DFT results

We ran MACE-MPA-0 (machine-learned potential) on Y3AlO6 (R3) and found that its bulk modulus B<sub>0</sub> is 151 GPa.

When SrPb2Te3 (Immm) is calculated with DFT (PBEsol), the bulk modulus B<sub>0</sub> is 41 GPa.

We ran DFT (PBEsol) on NpIn<sub>3</sub> (No. 221) and found that its bulk modulus B<sub>0</sub> is 74 GPa.

When SrFeBi<sub>2</sub>O<sub>6</sub> (No. 146) is calculated with PET-OMat-S (machine-learned potential), the bulk modulus B<sub>0</sub> is 107 GPa.

We ran MACE-MPA-0 (machine-learned potential) on monoclinic Sr2TiIrO6 (#12) (lattice parameters set to Sr2HfIrO6 values) and found that its bulk modulus B<sub>0</sub> is 131 GPa.

When FePd<sub>6</sub>Pt (No. 123) is calculated with PET-OMat-S (machine-learned potential), the bulk modulus B<sub>0</sub> is 139 GPa.

We ran PET-MAD-S 1.6 (machine-learned potential) on Li<sub>2</sub>Se<sub>2</sub>SbPS<sub>2</sub> (No. 6) and found that its bulk modulus B<sub>0</sub> is 29 GPa.

We ran DFT (r2SCAN) on Ti<sub>4</sub>PdCu (No. 123) and found that its bulk modulus B<sub>0</sub> is 142 GPa.